Calculated properties

According to r2SCAN, Ho2Rh3Si5 in Ibam (remark: 4f moments left out) has a net magnetic moment of 0.00 μB/atom. According to r2SCAN, Th2BiN2 in I4/mmm has a net magnetic moment of 0.00 μB/atom. According to r2SCAN+rVV10, Zr3SiN in Cmcm has a net magnetic moment of 0.00 μB/atom. At the HSE06 level, Mg2InSbO6 in R3 shows a net magnetic moment of 0.00 μB/atom. At the r2SCAN level, Mg3Ir2In2 in P63/mmc shows a net magnetic moment of 0.00 μB/atom. According to r2SCAN+rVV10, LaCa4Te5 in I4/mmm has a net magnetic moment of 0.00 μB/atom. At the r2SCAN level, TiNi2 in I4/mmm shows a net magnetic moment of 0.00 μB/atom. At the r2SCAN+rVV10 level, VCoP in Pnma shows a net magnetic moment of 0.00 μB/atom. According to OFR2, Ir3Fe5 in Cmmm has a net magnetic moment of 0.00 μB/atom. At the r2SCAN level, Sn6PtBa2 in P-3m1 shows a net magnetic moment of 0.00 μB/atom. At the r2SCAN level, Th2HTe3 in Pnma shows a net magnetic moment of 0.00 μB/atom. According to r2SCAN, Rh5BaAs3 in Cmcm has a net magnetic moment of 0.00 μB/atom. According to r2SCAN, SrMoN2 in P63/mmc has a net magnetic moment of 0.00 μB/atom. According to r2SCAN, GaCu2Te3 in Cc has a net magnetic moment of 0.00 μB/atom. According to r2SCAN+rVV10, AlV2N in P63/mmc has a net magnetic moment of 0.00 μB/atom. At the r2SCAN+U level, SnFe10Ba3O20 in C2/m shows a net magnetic moment of 0.00 μB/atom. According to r2SCAN+U, YCu2O4 in C2/c has a net magnetic moment of 0.00 μB/atom. At the vdW-DF3-opt2 level, tetragonal BiLaOS2 shows a net magnetic moment of 0.00 μB/atom. At the r2SCAN level, NbSiAs in P4/nmm shows a net magnetic moment of 0.00 μB/atom. At the HSE06 level, BaCdSiSe4 in Ama2 shows a net magnetic moment of 0.00 μB/atom. According to HSE06+D3, InYS3 in Cmc21 has a net magnetic moment of 0.00 μB/atom. According to r2SCAN+rVV10, aurostibite (gold diantimonide) has a net magnetic moment of 0.00 μB/atom. According to r2SCAN, InSbTe in P21/m has a net magnetic moment of 0.00 μB/atom. According to r2SCAN+U, MoCeO4 in C2/c has a net magnetic moment of 0.33 μB/atom. According to rev-vdW-DF2, Pt2Te3 in R-3m has a net magnetic moment of 0.00 μB/atom. At the r2SCAN+rVV10 level, CrIn31Te16S32 in Cm (remark: the magnetic order is undecided) shows a net magnetic moment of 0.04 μB/atom. At the r2SCAN+rVV10 level, AlBiSe3 in Cmc21 shows a net magnetic moment of 0.00 μB/atom. According to r2SCAN+U+rVV10, double perovskite strontium copper tellurate has a net magnetic moment of 0.00 μB/atom. According to r2SCAN, InPdNb2 in Fm-3m has a net magnetic moment of 0.00 μB/atom. According to r2SCAN, Pd2Th5 in C2/c has a net magnetic moment of 0.00 μB/atom. According to r2SCAN, Au7Pd2 in P-31m has a net magnetic moment of 0.00 μB/atom. At the r2SCAN level, Heusler LiNi2Ge in Fm-3m (remark: the magnetic order is undecided) shows a net magnetic moment of 0.06 μB/atom.